crystal & symmetry & method & N_3d(E$_F$) of Ca in states/(eV·Ca atom) & N_3d(E$_F$) of Zn in states/(eV·Zn atom) \\
\hline
Ca-Zn compound Ca$_3$Zn$_4$ & Cmcm & r²SCAN & 0.65 & 0.007 \\